At the MACE-MPA-0 (machine-learned potential) level, a (0 1 0)-oriented surface of Ag2SiSeTe2 (Cmc2_1, no. 36) (3.7 Å film) shows a surface energy of 0.1 J/m2.

According to GGA-PBEsol, a (10-10)-oriented surface of Ga5IrSc3 (P-62m, no. 189) (17.1 Å film) has a surface energy of 1.7 J/m2.